formula  symmetry  functional  largest atomic moment [μB]  magnetisation [T]  lead of parallel spins over the best other order [meV per magnetic atom]
AlBr6Fe  R3  r²SCAN+rVV10  3.91  0.00  -11